Formula & Case & Theory & Remark & ¹⁷O quadrupole coupling constant (C_Q) [MHz] & EFG tensor asymmetry \\
\hline
In-Ga-O in the amorphous phase (In:Ga at. ratio 1:2) & O atom (bonded to 1 In and 3 Ga at 1.91 to 2.32 Å), quenched sample no. 7, free of defects & DFT-r2SCAN & such values missed their lab check; a learned potential made the glass & 2.99 & 0.62 \\